DFT results

According to LDA on r2SCAN+rVV10 geometries, a freestanding ZrO2 membrane with (111) faces and 2 cation layers, derived from the monoclinic P21/c polymorph (H2O adsorbed on both faces, 4 per 49 Å² on each) (remark: not checked against measurements; sensitive to the arrangement of H) has an abs. face-to-face vacuum-level offset of 0.02 eV.